Calculated properties

HSE06@PBE gives the (11-20) surface of GaAlN2 (P3m1) (7.9 Å film) an IP of 6.59 eV.
HSE predicts that the (11-20) surface of Hg3SSeTe (P3m1) (6.7 Å film) has an IP of 5.83 eV.
PBE+D3(BJ) predicts that a (0001) slab of rh-In₂O₃ (9.8 Å thick layer) has an IP of 6.27 eV. In the lab, In2O3 (Ia-3) shows an ionisation energy of 8.15 eV.
HSE06@PBE predicts that the (001) surface of LiAgF4 (P21/c) (8.1 Å film) has an IP of 10.62 eV.
GGA-PBE gives a (112̄0) slab of CdHgSSe (R3m) (8.5 Å thick layer) an IP of 5.62 eV.
rev-vdW-DF2 gives a 2D sheet of WTeSe (C2/m) (1 monolayer) an IP of 4.87 eV.
LDA predicts that a 2D sheet of Ge₂CO₂ (I4̄m2) (1 monolayer) has an IP of 7.90 eV.
revPBE predicts that a neutral vacancy on the S sublattice (next to 2 Mo and 1 W) in a sheet of W₂MoS₆ (supercell size: 27 atoms) has an IP of 5.54 eV.
HSE06@PBE predicts that the (001) surface of Na3AsS4 (P-421c) (14.4 Å film) has an IP of 6.67 eV.
GGA-PBEsol predicts that a (001) slab of rock-salt AgCl (Fm3̄m) (16.3 Å thick layer) has an IP of 5.36 eV. Experiment gives AgCl (Fm-3m) an ionisation energy of 7.55 eV (UPS).
PBE+D3(BJ) gives a 2D sheet of 4H-SnS₂ (layer count 2) an IP of 6.72 eV. Measurements on SnS2 (P-3m1) find an ionisation energy of 6.54 eV.
GGA-PBEsol gives a 2D sheet of BiSb₃Se₂Te₂S₂ an IP of 5.18 eV.
r2SCAN+rVV10 gives a 2D sheet of MgPbO₂ (P4mm) (layer count 4) (remark: doubtful) an IP of 4.53 eV.
vdW-DF predicts that a (11-20) film of ZnSiCS (about 8 Å thick (on the ordered crystal's own axes), with Te for the outermost S) has an IP of 4.17 eV.
GGA-PBE predicts that a (010) slab of Nb₂O₅ (Pmmn) (19.3 Å thick layer) has an IP of 5.78 eV. As measured, Nb2O5 (phase not stated) has an ionisation energy of 7.79 eV.
GGA-PBEsol predicts that the (100) surface of LaBC (I4mm) (9.9 Å film) has an IP of 2.20 eV.
GGA-PBEsol predicts that a (0001) slab of alpha-Al₂O₃ (8.7 Å thick layer) has an IP of 6.65 eV.
GGA-PBE gives a (112̄0) slab of CdHgZn₂S₄ (P3m1) (10.0 Å thick layer) an IP of 5.87 eV.
GGA-PBE predicts that the (11-20) surface of O3-type NaCrS2 (R-3m) (7.1 Å film) has an IP of 3.93 eV.
r²SCAN gives a (110) slab of KNaSe (F4̄3m) (12.9 Å thick layer) an IP of 4.07 eV.
rev-vdW-DF2 gives the (100) surface of SnSi2Ge3 (Pmn21) (8.2 Å film, hydrogen-capped) an IP of 4.79 eV.
optB88-vdW gives a 2D sheet of ordered Hf₀.₅Zr₀.₅S₂ (P2/m) (1 monolayer) an IP of 6.47 eV.
HSE06@PBE predicts that a 2D sheet of NaLiNb₂Br₁₂ (Pc) (layer count 2) (remark: doubtful) has an IP of 7.35 eV.
WC gives a (101̄0) slab of AuScO₂ (P6₃/mmc) (8.4 Å thick layer) an IP of 5.14 eV.